First-principles data

Compound; Symmetry; Case; Theory; Remark; Result; experiment
Pb3SSe2; I4/mmm; -; mBJ; -; "calculated largest energy gap near the Fermi level 0.997 eV; calculated HOMO-LUMO energy gap ΔE_HL 0.997 eV"; -
YTaO4; P21; (001) surface, 15.9 Å film; DFT (PBEsol); -; calculated electronic band gap 2.6 eV; bulk YTaO4 (phase not stated): optical gap 5.0 eV (luminescence excitation spectrum)
VTiHfN3; Imm2, orthorhombic; (010) facet, film thickness 4.4 Å; DFT (PBE); doubtful; net spin moment 0.1 μ_B/atom; -
CuBiSeO; P4/nmm, tetragonal; (100) facet, film thickness 3.9 Å; r2SCAN meta-GGA; -; surface energy per unit area 0.4 J m-2; -
B2NP; P3m1; neutral B vacancy (3-fold site), 36-atom cell, from the pure elements; PET-OMat-S (machine-learned potential); -; E_form 0.7 eV; -
Ti3Ta3C4Si2; P3m1; -; r2SCAN meta-GGA; -; DOS within ~0.4 eV of E_F 0.348 states/eV per atom; -
molybdenum phosphide (MoP); P63/mmc, hexagonal; (10-10) facet, film thickness 5.5 Å; DFT (PBEsol); -; surface energy per unit area 1.8 J m-2; -
Ir4ScSr; F-43m, cubic; neutral Sr vacancy, 24-site supercell; DFT (PBEsol); -; "mean outward displacement of first-shell atoms from the defect site -0.166 angstrom; maximum displacement of a host atom from its unrelaxed position 0.306 angstrom"; -